r2SCAN+rVV10 predicts that partially Br-substituted Si(100)-(2×1):H (one H per dimer atom, 6.8 H nm⁻² exchanged for Br) (1.18 nm² cell) has an average Bader charge on added Br atoms coordinated to 1 Si of -0.68 e and an average Br–Si distance for added Br with 1 bonded Si neighbours of 2.221 Å.